Within r²SCAN, an O atom (bonded to 2 Ga and 2 Zn at 1.90 to 2.18 Å) in underdense amorphous InGaZnO₄ of density 5.53 g/cm³ (defect-free, quenched sample 2) (remark: such values missed their lab check; a learned potential made the glass) is found to have a quadrupole coupling C_Q of ¹⁷O of -3.33 MHz and a field-gradient asymmetry η of 0.83.